r²SCAN+rVV10 run on (0 1 1)-oriented GdBi17Te17Se18S surface (P1) finished: surface energy γ = 0.42 J m-2
r²SCAN+rVV10 run on (1 0 -2)-oriented Bi2MgTe4 surface (C2/m) finished: surface energy γ = 0.40 J m-2
DFT (r2SCAN) run on CoAl3 (Pnma), (110) surface, no spin finished: surface energy γ = 1.62 J m-2
DFT (r2SCAN) run on (1 0 -2)-oriented Ga5IrSi3O15 surface (P-1) (remark: perhaps lowered by a distortion) finished: surface energy γ = 1.13 J m-2
DFT (r2SCAN) run on (0 0 1)-oriented Ag2ZnSiO4 surface (Pc) finished: surface energy γ = 0.83 J m-2
r²SCAN+rVV10 run on (0001)-oriented Ba5Bi3 surface (P6_3/mcm) (remark: may be polar) finished: surface energy γ = 0.54 J m-2
DFT (r2SCAN) run on (3 0 1)-oriented Ba16Ga6O surface (C2) finished: surface energy γ = 0.36 J m-2
DFT (r2SCAN) run on (1 0 7)-oriented Mg2CoGa2 surface (I4/mmm) finished: surface energy γ = 0.82 J m-2